| Crystal | Space group | System | Functional | Result | experiment |
|---|---|---|---|---|---|
| Ni | I4/mmm | - | r2SCAN meta-GGA | magnetic moment per atom 0.64 Bohr magnetons per atom | Ni (Fm-3m): saturation moment per atom = 0.6 μB (bulk) |
| matlockite-type BaFCl | P4/nmm | +0.8% biaxial strain in the (001) plane | DFT (PBE) | strain energy per atom 0.368 meV per atom; direction-averaged in-plane stress σip (positive for tension) 0.421 GPa | - |
| WSSe | P-3m1 | - | DFT-LDA | K0 68 GPa | - |
| Li4Ti2PbSiO10 | P-4m2 | in the Li4Ti2SiGeO10 lattice | DFT (PBEsol) | hole eff. mass (directional harmonic avg.) 1.498 m_0 | - |